| Formula | Case | Theory | Q_Bader(Re), q = +3 [e] | Q_Bader(Re), q = +2 [e] | Q_Bader(Re), q = +1 [e] | Q_Bader(Re), q = 0 [e] | Q_Bader(Re), q = -1 [e] | Q_Bader(Re), q = -2 [e] |
|---|---|---|---|---|---|---|---|---|
| hafnon (HfSiO4) | point defect Re_Hf | r²SCAN | 3.10 | 2.91 | 2.68 | 2.37 | 1.97 | 1.29 |